DFT results

Na₂Li (Cmcm, no. 63) by PET-OMAD-S (machine-learned potential) -> ΔH_mix from the P63/mmc end members Na and Li 32.93 meV/atom